First-principles data

Si diffusion along the Σ3 (110) twist grain boundary in bcc Mo | RPBE (remark: the same calculation in r2SCAN missed its lab check) | Si_Mo–V_Mo pair migration barrier along [1-12]: 1.26 eV | Si_Mo–V_Mo pair migration barrier along [1-1-1]: 1.26 eV | energy barrier for Si interstitial or interstitialcy migration along [1-12]: 1.25 eV | energy barrier for Si interstitial or interstitialcy migration along [1-1-1]: 1.63 eV